Calculated properties

| crystal | space group | system | functional | remark | fault energy [mJ/m²] |
|---|---|---|---|---|---|
| cubic S1 Zn1 | F-43m, cubic | coherent twin interface on the (111) plane, a rotation twin, with 10×10²⁰ free electrons per cm³ | HSE06 on r2SCAN geometries | not checked against measurements; the cell has little or no gap | 7.1 |
| ZnSe | F-43m | intrinsic stacking fault on (111), under 3% tensile strain along the plane's normal, counting the work against that constant stress | PBEsol on r2SCAN geometries | not checked against measurements | 13.5 |
| cubic Cd1 Te1 | F-43m, cubic | coherent twin interface on the (111) plane, a rotation twin, under 2% compressive biaxial strain in the plane | r2SCAN | not checked against measurements | 3.4 |
| cubic Ge | Fd-3m, cubic | (111) nanotwin three interplanar spacings thick, both faces together | HSE06 on r2SCAN geometries | not checked against measurements | 63.5 |
| intrinsic stacking fault lying in the (111) plane of random substitutional fcc Ag₀.₉₁₇Al₀.₀₈₃ | - | without segregation | r2SCAN | this method missed its lab check | 6.2 |
| I2 intrinsic stacking fault on (0001) in a random hcp Ru₀.₈₃₃Pt₀.₁₆₇ alloy | - | without segregation | r2SCAN | this method missed its lab check | 337 |
| hexagonal Re | P6₃/mmc, hexagonal | (0001) I1 intrinsic stacking fault, under 2% tensile biaxial strain in the plane | r2SCAN | not checked against measurements | 35.1 |
| hexagonal As1 Ga1 | P6₃mc, hexagonal | twin-like I3 (T2) stacking fault on (0001) planes | PBEsol on r2SCAN geometries | not checked against measurements | -54.4 |
| BAs | F-43m | antiphase boundary on (110), after sliding sideways from the ideal structure, under 2% tensile biaxial strain in the plane | HSE06 on r2SCAN geometries | not checked against measurements | 293 |
| hexagonal Ga1 N1 | P6₃mc, hexagonal | inversion boundary (IDB* model) with (11-20) boundary plane | r2SCAN | not checked against measurements | 375 |
| InAs | P63mc | inclusion of four cubically stacked layers on (0001), both faces together | HSE06 on r2SCAN geometries | not checked against measurements | -53.7 |
| cubic Ga1 Sb1 | F-43m, cubic | coherent twin interface on the (111) plane, a rotation twin, with 10×10²⁰ free holes per cm³ | r2SCAN | not checked against measurements | 22.4 |